First-principles data

Task: estimate the harmonic transition-state theory on rev-vdW-DF2 result for the reaction CH* → C* + H* on Al-terminated D023-ZrAl3(110) (remark: this method missed its lab check on barriers; the surface itself rearranges).
Answer: log₁₀ of the forward rate constant k_f (s⁻¹) at 200 °C -3.1, log₁₀ of the forward rate constant k_f (s⁻¹) at 300 °C -0.3, log₁₀ of the forward rate constant k_f (s⁻¹) at 400 °C 1.7 and base-10 logarithm of the per-site reverse rate constant in s⁻¹ at 300 °C and unit coverages 4.9

Q: What does LAK on r2SCAN geometries give for a Zn atom (bonded to 4 O; 3.36 Å from the defect) at an O vacancy (charge 0; the missing O was bonded to 3 In; nearest metals In at 1.8 Å, In at 1.9 Å, In at 2.2 Å, Zn at 3.4 Å and Zn at 3.5 Å) in amorphous In-Zn mixed oxide with a molar In-to-Zn ratio of 5:1 (remark: such values missed their lab check; a learned potential made the glass; it may ionize in a larger cell; includes a lasting rearrangement of the glass)?
A: The nuclear quadrupole coupling constant C_Q of ⁶⁷Zn is 14.5 MHz.

Q: What does r2SCAN molecular dynamics give for one impact of a neutral 15 eV Ar atom on adsorbate-free Si0.5Ge0.5(100) with p(2×2) dimer buckling (incident along the normal, aimed at a point 0.1 Å from the highest atom, which is Ge, on a line that passes 0.09 Å from Ge at the top and 1.84 Å from Ge 1.7 Å below the top, slab at 0 K, depths below the host's highest atom, negative above it) (remark: the slab is thin for this impact; one trajectory, not a mean)?
A: The instantaneous depth of the bombarding particle 78.2 fs into the trajectory is -2.07 angstrom.

Task: estimate the RPBE-D3//r2SCAN+rVV10 result for atomic N adsorbed on fluorinated anatase TiO2(001), with 4.7 terminal F per nm² (θ = 0.78 nm⁻²) (remark: not checked against measurements; the real surface's reconstruction is left out; a bond of the surface opens).
Answer: adsorbate binding energy E_b (more negative = stronger binding) -1.93 eV and adsorption energy with respect to 1/2 N2(g) 3.13 eV

Q: What does PBEsol on r2SCAN+rVV10 geometries give for a slab model of the orthorhombic Pca21 Hf0.5Zr0.5O2 (010) surface (free-standing, 6 cation layers) (spontaneous polarization along c, Hf/Zr/Hf/Zr plane sequence, top and bottom surfaces each with 1 HF added per 27 Å²) (remark: not checked against measurements; the bare film is only metastable)?
A: The total-energy change on adsorption per HF added to the pristine slab (negative if stabilizing) is -2.221 eV.

Task: estimate the r2SCAN+rVV10 result for Pd_5 on single-layer MoTe2 (minimum-energy piled-up or vertical arrangement).
Answer: d_min(Pd-Pd) in the cluster 2.59 angstrom, shortest distance to a surface Te atom 2.52 angstrom, net Bader charge of the cluster -0.77 e, net Hirshfeld spin moment of the cluster 0.0 Bohr magnetons and cluster adhesion energy referenced to the unrelaxed gas-phase cluster in its supported shape (positive means bound) 6.88 eV

Q: What does BEEF-vdW on rescaled rev-vdW-DF2 geometries give for atomic P on the Si-terminated hexagonal MoSi2(10-11) surface (1.4 phosphorus atoms per square nanometre, energetically most favourable site) (remark: the same calculation in rev-vdW-DF2 missed its lab check on pure metals)?
A: The E_ads(P) vs. PH3(g) − 3/2 H2(g) (exothermic if < 0) is -1.29 eV.

Task: estimate the PBE0-D3(BJ)/SMD//B3LYP-D4 result for the aqueous cleavage of the Si-O bond of SiF-O at a corner of the cube Si8O12, whose other corners bear H (a cluster model of SiO2) by HF (3 extra explicit H2O, [etchant] = 1 M, associative pathway) (remark: this method missed its lab check).
Answer: Gibbs energy of activation at 25 °C taken as the largest increase from the reactants or any preceding minimum 67.5 kJ/mol and log10(k_Eyring/s⁻¹) per bond at 25 °C with 1 mol/L etchant 1.0

Task: estimate the r2SCAN + transition-state theory with a kT/h prefactor result for V_O close to an interface of Si(001)/SiO2/Al-doped HfO2 (0.2 Å into the amorphous HfO2 from interface 3, the second interface of SiO2 with HfO2, total charge +1, reaction: H in the O vacancy → the vacancy + H on a nearby anion) (remark: one path at one site in one model; an end point may not be fully relaxed; the products have a lower arrangement; not checked against measurements).
Answer: log10 of the reverse-reaction rate per second with zero-point vibrational energy correction, 125 °C 9.3 and log10 of the reverse-reaction rate per second with zero-point vibrational energy correction, 400 °C 11.0

Task: estimate the r²SCAN result for an O atom (bonded to 2 In and 1 Ga; 3.06 Å from the defect) at interstitial H (charge +1; as a hydroxyl; nearest metals Ga at 2.2 Å, In at 2.6 Å, In at 3.0 Å, Ga at 3.1 Å and In at 3.2 Å) in amorphous In-Ga mixed oxide with a molar In-to-Ga ratio of 3:1 (remark: not checked against measurements; a learned potential made the glass; without the cell's charged background, about 0.2 eV higher per unit of positive charge; with the core hole its sign may differ).
Answer: initial-state chemical shift of the O 1s binding energy from its mean in the defect-free film -0.14 eV and ΔE_B(O 1s, initial state) with respect to the same site in the defect-free cell -0.12 eV

Q: What does PBEsol on r2SCAN+rVV10 geometries give for Ruddlesden-Popper-type Sr5Ti4O13 with 2 La and 2 Sc substituting for Sr and Ti, respectively, per 2 formula units (lowest-energy configuration found, zero stress, SG P-1, ideal RP-cell axes a ≤ b) (remark: this method missed its lab check)?
A: The high-frequency dielectric constant along a is 5.47, the ion-clamped dielectric constant along b is 5.47 and the optical-frequency dielectric constant for E ∥ c is 5.35.

Task: estimate the ωB97M-V//ωB97X-D3(BJ) result for the gas-phase ligand-exchange reaction Pt(CH2CHCH2)2 + SiCl(CH3)3 → Pt(CH2CHCH2)Cl + Si(CH2CHCH2)(CH3)3 (remark: not checked against measurements; part of the path wasn't followed, so the barrier may be higher).
Answer: ΔH_TS (298 K, singlet, step 2 of 2, vs. separated reactants) 114.0 kJ/mol

Q: What does r2SCAN+rVV10 give for a shorted capacitor of polar (Pca21) Hf0.5Zr0.5O2 (001) on Ti-ended TiN(111) and under Au(111) (8 cation planes thick, ordered alloy, rock-salt TiN and fcc Au strained to fit the film, abrupt single-domain model, polarization counted from cubic fluorite, polarized away from the top interface, at the interface that the polarization points away from) (remark: not checked against measurements; the film became distorted at an interface; the film reconstructed here)?
A: The areal density of contacts between hafnium in the film and gold in the electrode is 3.8 per nm², the minimum Hf(film)–Au(electrode) interatomic distance d_min is 3.56 angstrom and the interatomic distance averaged over Hf(film)···Au(electrode) contacts is 3.64 angstrom.

Q: What does HSE06 on r2SCAN geometries give for an In atom (bonded to 6 O at 2.10 to 2.63 Å) in amorphous In-Ga-Zn oxide (In:Ga:Zn = 3:2:1) (defect-free, quenched sample 3) (remark: such values missed their lab check, which had only other elements; a learned potential made the glass)?
A: The nuclear quadrupole interaction constant C_Q(¹¹⁵In) is 277 MHz.

Q: What does PBE0-D3(BJ)/SMD//B3LYP-D4 give for the wet chemical oxidation of the In-As bond in InAs (cluster model In(OH)2(H2O)-AsH2) by aqueous H2O2 (+1 explicit H2O, [etchant] = 1 M, multi-step oxidation mechanism) (remark: this method missed its lab check; includes the metal's uptake of water; the metal may hold too few waters)?
A: The Gibbs free energy of the reactant complex relative to the separated reactants at 25 °C is -11.2 kJ/mol, the relative Gibbs free energy of TS1 vs. separated reactants (As–O formation with O–O cleavage, 25 °C) is 97.0 kJ/mol, the free energy of the first intermediate with respect to the isolated reactants, after oxidant splitting with the bond intact and no new non-aqua group on the metal, 25 °C is -253.9 kJ/mol, the ΔG(separated reactants → transition state 2) for forming the In–O bond at 25 °C is -238.6 kJ/mol, the Gibbs energy of the second intermediate relative to the separated reactants (with the bond whole and a new group other than water on the metal after the oxidant has split, 25 °C) is -237.5 kJ/mol and the G_rel of the 3rd TS (In-As bond-breaking step, T = 25 °C, zero at isolated reactants) is -224.5 kJ/mol.

Q: What does rev-vdW-DF2 give for an ordered monolayer of the phosphonic acid C6H6F9O3P (R-PO(OH)2 → RPO3H* + H*, R = 1H,1H,2H,2H-perfluorohexyl, H* on a surface anion) on clean rutile SnO2 (110) surface (2.33 molecules/nm², 1 per cell) (remark: sensitive to the slab's thickness; protons moved, so the layer isn't quite the equation's product)?
A: The number of gauche defects in the tails is 0 per cell, the average number of bonds formed with the substrate is 2 per molecule and the mean molecule–substrate oxygen–tin bond distance is 2.08 angstrom.